Simulation summary

Si hopping along Si⁰-Si²⁺-O at a Si(001)/SiO2 interface, model B (entry 46: Si-Si 2.34 Å, Si-O-Si 150°) at +7.0% strain was studied in HSE06 (CP2K, on relaxed structures), where its formation energy relative to the atom in crystalline Si equals 3.18 eV and its energy change in the hop equals 0.0703 eV.